DFT results

ruthenium aluminide (RuAl) (space group Pm-3m, #221), random substitution of ruthenium by palladium, 2.8 defects per 100 lattice sites, i.e. 6% of the Ru sublattice | GGA-PBEsol | RMS atomic displacement from lattice sites 0.03 Å | max. principal strain vs. ideal crystal of equal volume, any cell, ±2 % points 0.1 %
monoclinic gallium oxide, N in an interstitial position (N_i), charge-neutral paramagnetic centers with 1 unpaired electron, N_def = 1×10^20 cm^-3 | PBEsol (partly with r²SCAN force constants) + T-matrix and Boltzmann transport (remark: the same calculation in r2SCAN missed its lab check; leaves out scattering by the defect's spin or reorientation) | mean phonon-defect scattering rate τ⁻¹ at 1.5 THz from the force-constant perturbation VK alone 1.5 ns⁻¹ | mean phonon-defect scattering rate τ⁻¹ at 2 THz from the force-constant perturbation VK alone 5.7 ns⁻¹ | mean phonon-defect scattering rate τ⁻¹ at 3 THz from the force-constant perturbation VK alone 43 ns⁻¹ | mean phonon-defect scattering rate τ⁻¹ at 4 THz from the force-constant perturbation VK alone 58 ns⁻¹ | mean phonon-defect scattering rate τ⁻¹ at 6 THz from the force-constant perturbation VK alone 70 ns⁻¹
bixbyite yttrium oxide, complex of Al at the Y position and Ca at the Y position (Al_Y–Ca_Y), C1 geometry, q = -1 | RPBE at r²SCAN's lattice | ⟨d(Al–O)⟩ over 4 O neighbors of the defect Al 1.872 Å
H-decorated V_O near the interface between Al2O3 and GaN(0001), 1.1 Å inside the a-Al2O3 layer, measured from interface 1 with the Ga-face (0001) of GaN | HISS (remark: one site in one model; not checked against measurements) | binding energy of H relative to a free H atom (positive if bound), charge state 0 before and after binding 2.28 eV
single Bi adatom at a densely packed step edge of V(110) | RPBE (remark: the adatom is metastable, as it's lower once it enters or rearranges the surface) | energy at the lower step edge relative to the terrace -0.524 eV
Si3H8* + I* ⟶ SiH3SiH2SiH2* + HI* over the Si-terminated tetragonal-phase MoSi2(112) slab precovered with 5.6 I atoms per nm², surface cell area 1.24 nm² | rev-vdW-DF2 (remark: this method missed its lab check on clean surfaces' barriers; the barrier may be far too high, as the path may not begin at the reactant's lowest pose; the surface itself rearranges; the layer rearranges into a higher form than its reference, and a lower one may exist; the search may have missed a lower arrangement of the layer) | difference in gas-referenced transition-state energy between the covered and clean surfaces (covered − clean) 1.36 eV
zinc-blende ZnSe (space group F-43m), vacancy of Se next to interstitial H, in its lowest form at each charge | HSE (remark: not checked against measurements) | change in defect formation energy at -1.5% volumetric strain under hydrostatic deformation, charge state -1, Fermi level at the VBM -108 meV | change in defect formation energy at +1.5% volumetric strain under hydrostatic deformation, charge state -1, Fermi level at the VBM 90 meV | formation energy relative to the unstrained crystal at -2% biaxial strain in the (001) plane, most stable orientation, defect charge -1, Fermi energy at the valence band edge -408 meV | formation energy relative to the unstrained crystal at +2% biaxial strain in the (001) plane, most stable orientation, defect charge -1, Fermi energy at the valence band edge -93 meV | E_form(ε = -1%) − E_form(ε = 0), uniaxial σ ∥ [110], q = -1, EF = EV, lowest-energy orientation -129 meV | E_form(ε = +1%) − E_form(ε = 0), uniaxial σ ∥ [110], q = -1, EF = EV, lowest-energy orientation -29 meV
amorphous phase of In-Ga-Zn-O with 1:3:2 cation stoichiometry, Zn atom (bonded to 4 O; to 5 O without the defect; 2.53 Å from the defect) at an O vacancy (charge +2; the missing O was bonded to 1 In, 1 Ga and 2 Zn; nearest metals Ga at 2.0 Å, Zn at 2.1 Å, Zn at 2.5 Å, In at 2.7 Å and Ga at 3.5 Å) | LAK on r²SCAN geometries (remark: such values missed their lab check; a learned potential made the glass; includes a lasting rearrangement of the glass) | ⁶⁷Zn quadrupole coupling C_Q (eQV_zz/h) -18.9 MHz